First-principles data

formula; case; method; remark; result
bare (100)-oriented silicon surface with asymmetric dimers in a primitive (2×2) pattern; reacted WOCl4 (split into Cl2OW (on Si) and 2 × Cl (on Si)), coverage 0.85 per nm²; r²SCAN on r²SCAN+rVV10 geometries; other products may be lower; shift of the vacuum level by the adsorbate (relative to the adsorbate-free surface) -0.02 eV
beta-silicon nitride; Rh(Si) defect, net spin 3 μB at charge -2 and 2 μB at charge -3, in a metastable form at charge -3; HISS; "one charge is never the lowest (negative U); this method missed its lab check"; "transition level above valence band (-2/-3) 5.59 eV; transition level below conduction band (-2/-3) 1.04 eV"